When interstitial Ag in CaAgP [P-62m] (in the growth that favours it most) is calculated with r²SCAN with HSE06 band edges, the formation energy with Fermi level in mid gap is 3.37 eV.

We ran r²SCAN+rVV10 with HSE06 band edges on boron replacing arsenic (BAs) in indium arsenide (in the growth that favours it most) (remark: further charges may be stable) and found that its formation energy with Fermi level in mid gap is 2.91 eV.